First-principles data

formula; space group; case; functional; remark; apparent carrier density from the size of the mean Hall coefficient at 295 K [×10²² cm⁻³]; Hall mobility at 295 K per nm of mean free path [cm²/(V s)]
nickel hafnium antimonide Ni2HfSb; P63/mmc, no. 194; structure optimized with r2SCAN; r2SCAN + Boltzmann transport with a constant mean free path; "this method missed its lab check; so anisotropic that a polycrystal's value can lie far from the mean"; 2.00; 2.06
SnTa3S6; P63/mcm; r2SCAN structure; HSE06 + Boltzmann transport with a constant mean free path; "the same calculation in r2SCAN missed its lab check; so anisotropic that a polycrystal's value can lie far from the mean"; 0.510; 3.22
CaZn2Al2; I4/mmm; r2SCAN structure; LAK + Boltzmann transport with a constant mean free path; the same calculation in r2SCAN missed its lab check; 3.90; 1.36
Nb2Be17; R-3m; r2SCAN structure; LAK + Boltzmann transport with a constant mean free path; the same calculation in r2SCAN missed its lab check; 2.08; 1.97
lanthanum zinc germanide La2Zn3Ge6; Cmcm, no. 63; structure optimized with r2SCAN, axes chosen so that b > a > c; LAK + Boltzmann transport with a constant mean free path; "the same calculation in r2SCAN missed its lab check; so anisotropic that a polycrystal's value can lie far from the mean"; 0.530; 2.45
hafnium germanide Hf5Ge3; P63/mcm, no. 193; structure optimized with r2SCAN; HSE06 + Boltzmann transport with a constant mean free path; the same calculation in r2SCAN missed its lab check; 1.94; 1.33
Sc-Pd compound Sc2Pd; Fd-3m, no. 227; structure optimized with r2SCAN; r2SCAN+SOC + Boltzmann transport with a constant mean free path; "the same calculation in r2SCAN missed its lab check; it has a gap, or nearly one, in some functional, so may be no metal"; 0.700; 1.43
CsCl-type YAg; -; structure optimized with r2SCAN; PBEsol + Boltzmann transport with a constant mean free path; the same calculation in r2SCAN missed its lab check; 4.33; 1.12
La-Ga compound LaGa6; P4/nbm, no. 125; structure optimized with r2SCAN; r2SCAN + Boltzmann transport with a constant mean free path; "this method missed its lab check; so anisotropic that a polycrystal's value can lie far from the mean"; 0.677; 3.18
lanthanum hafnium antimonide La3HfSb5; P63/mcm, no. 193; structure optimized with r2SCAN; r2SCAN + Boltzmann transport with a constant mean free path; "this method missed its lab check; without dispersion, so weakly bound layers or chains may lie too far apart; may not be converged; so anisotropic that a polycrystal's value can lie far from the mean"; 0.594; 2.63
Y-Cu-In compound YCu4In; F-43m, no. 216; structure optimized with r2SCAN; LAK + Boltzmann transport with a constant mean free path; "the same calculation in r2SCAN missed its lab check; its Fermi surface is small, so slight doping could change this greatly"; 0.0892; 1.93
Li-Ir-Al compound LiIrAl2; Fm-3m, no. 225; structure optimized with r2SCAN; r2SCAN+SOC + Boltzmann transport with a constant mean free path; the same calculation in r2SCAN missed its lab check; 13.6; 0.515
tungsten phosphide WP2; C2/m, no. 12; relaxed using the r2SCAN functional, b the shortest axis and a the longest; PBEsol + Boltzmann transport with a constant mean free path; "the same calculation in r2SCAN missed its lab check; so anisotropic that a polycrystal's value can lie far from the mean"; 2.29; 1.05
Rh-Zn compound RhZn13; C2/m, no. 12; r²SCAN geometry, cell setting with c < b < a; LAK + Boltzmann transport with a constant mean free path; the same calculation in r2SCAN missed its lab check; 6.26; 0.614
L12 TiRh3; -; structure optimized with r2SCAN; r2SCAN + Boltzmann transport with a constant mean free path; this method missed its lab check; 4.53; 1.94
lutetium platinum arsenide LuPtAs; P63/mmc, no. 194; structure optimized with r2SCAN; r2SCAN+SOC + Boltzmann transport with a constant mean free path; "the same calculation in r2SCAN missed its lab check; so anisotropic that a polycrystal's value can lie far from the mean"; 1.33; 1.66
Y-Pt-Ga compound Y4PtGa12; Im-3m, no. 229; structure optimized with r2SCAN; HSE06 + Boltzmann transport with a constant mean free path; the same calculation in r2SCAN missed its lab check; 2.17; 1.04
L12 Pt3Ga; -; structure optimized with r2SCAN; PBEsol + Boltzmann transport with a constant mean free path; "the same calculation in r2SCAN missed its lab check; the lattice has imaginary phonons at 295 K in one or more functionals"; 3.11; 1.72
Lu-Zn compound LuZn2; Imma, no. 74; r2SCAN-relaxed structure, a < b < c; r2SCAN+SOC + Boltzmann transport with a constant mean free path; the same calculation in r2SCAN missed its lab check; 6.13; 0.734
nickel phosphide NiP3; Im-3, no. 204; structure optimized with r2SCAN; PBEsol + Boltzmann transport with a constant mean free path; the same calculation in r2SCAN missed its lab check; 6.04; 0.506
MoP2; Cmc21; r2SCAN structure, axes a < c < b; r2SCAN + Boltzmann transport with a constant mean free path; "this method missed its lab check; so anisotropic that a polycrystal's value can lie far from the mean"; 0.692; 1.87
strontium platinum antimonide SrPtSb; P-6m2, no. 187; structure optimized with r2SCAN; r2SCAN+SOC + Boltzmann transport with a constant mean free path; "the same calculation in r2SCAN missed its lab check; without dispersion, so weakly bound layers or chains may lie too far apart; so anisotropic that a polycrystal's value can lie far from the mean"; 1.66; 2.31
Li2Ga; Cmcm; r2SCAN structure, axes c < a < b; r2SCAN + Boltzmann transport with a constant mean free path; this method missed its lab check; 4.56; 0.876
titanium nitride TiN; -; structure optimized with r2SCAN; LAK + Boltzmann transport with a constant mean free path; the same calculation in r2SCAN missed its lab check; 7.15; 1.45
Ba-Pb compound BaPb; Cmcm, no. 63; structure optimized with r2SCAN, axes chosen so that b > a > c; r2SCAN+SOC + Boltzmann transport with a constant mean free path; "the same calculation in r2SCAN missed its lab check; so anisotropic that a polycrystal's value can lie far from the mean"; 0.241; 4.12
scandium platinum phosphide ScPtP; Pnma, no. 62; r2SCAN cell and atomic positions, with c > a > b; r2SCAN + Boltzmann transport with a constant mean free path; "this method missed its lab check; its Fermi surface is small, so slight doping could change this greatly; the bands' parts of the mean Hall coefficient nearly cancel, so unequal scattering could change even its sign"; 0.373; 1.08
Ca-Cu compound CaCu; P21/m, no. 11; r2SCAN cell and atomic positions, with c > a > b; HSE06 + Boltzmann transport with a constant mean free path; "the same calculation in r2SCAN missed its lab check; so anisotropic that a polycrystal's value can lie far from the mean"; 1.67; 2.08
La-Ga compound LaGa2; P6/mmm, no. 191; structure optimized with r2SCAN; r2SCAN+SOC + Boltzmann transport with a constant mean free path; "the same calculation in r2SCAN missed its lab check; the lattice has imaginary phonons at 295 K in one or more functionals"; 16.5; 0.203
Ba-Mg compound Ba2Mg17; R-3m, no. 166; structure optimized with r2SCAN; r2SCAN+SOC + Boltzmann transport with a constant mean free path; the same calculation in r2SCAN missed its lab check; 1.36; 2.09
Ba-Ru-Sn compound BaRu3Sn6; Cmcm, no. 63; structure optimized with r2SCAN, axes chosen so that b > a > c; HSE06 + Boltzmann transport with a constant mean free path; "the same calculation in r2SCAN missed its lab check; so anisotropic that a polycrystal's value can lie far from the mean"; 0.606; 2.74
yttrium tungsten boride Y3WB7; Cmcm, no. 63; after r2SCAN structural relaxation, unit cell with a < c < b; PBEsol + Boltzmann transport with a constant mean free path; the same calculation in r2SCAN missed its lab check; 0.339; 2.73
SrCd2Ga2; I4/mmm; r2SCAN structure; r2SCAN+SOC + Boltzmann transport with a constant mean free path; the same calculation in r2SCAN missed its lab check; 3.38; 1.24